Calculated properties

crystal	system	theory	remark	k$_{iz}$ (Maxwellian, T$_e$ = 2 eV) [m³/s]	k$_{iz}$ (Maxwellian, T$_e$ = 3 eV) [m³/s]	k$_{iz}$ (Maxwellian, T$_e$ = 5 eV) [m³/s]	k$_{iz}$ (Maxwellian, T$_e$ = 10 eV) [m³/s]
gaseous GeMe(NH2)3	name: triamino(methyl)germane	binary-encounter-Bethe (BEB) theory on G0W0 levels//ωB97X-D3(BJ)	not checked against measurements	4.4e-16	3.4e-15	2.1e-14	1.1e-13
gaseous MoCp(CO)2	name: dicarbonyl(cyclopentadienyl)molybdenum	binary-encounter-Bethe (BEB) theory on G0W0 levels//ωB97X-D3(BJ)	not checked against measurements	1.7e-15	9.1e-15	4.4e-14	1.9e-13
gaseous W(CO)5(OH2)	name: aquapentacarbonyltungsten	binary-encounter-Bethe (BEB) theory on G0W0 levels//ωB97X-D3(BJ)	not checked against measurements	1.4e-15	7.6e-15	3.7e-14	1.7e-13
gaseous IrCl2(NH2)	name: amidodichloroiridium	binary-encounter-Bethe (BEB) theory on G0W0 levels//ωB97X-D3(BJ)	not checked against measurements	7.3e-16	5e-15	2.8e-14	1.3e-13
gaseous GeFCl3	name: trichlorofluorogermane	binary-encounter-Bethe (BEB) theory on G0W0 levels//ωB97X-D3(BJ)	not checked against measurements	1.3e-16	1.6e-15	1.3e-14	8.1e-14
gaseous HCNH	name: iminomethyl radical	binary-encounter-Bethe (BEB) theory on G0W0 levels//ωB97X-D3(BJ)	not checked against measurements	1.3e-16	9.3e-16	5.8e-15	3e-14
gaseous ZnMe(NSi2H6)	name: (disilylamido)(methyl)zinc	binary-encounter-Bethe (BEB) theory on G0W0 levels//ωB97X-D3(BJ)	not checked against measurements	3.8e-16	3.3e-15	2.2e-14	1.2e-13
gaseous BMe2(CH2SiMe3)	name: dimethyl(trimethylsilylmethyl)borane	binary-encounter-Bethe (BEB) theory on Hartree-Fock orbitals with an ωB97M-V threshold	not checked against measurements	3.5e-16	3.4e-15	2.5e-14	1.5e-13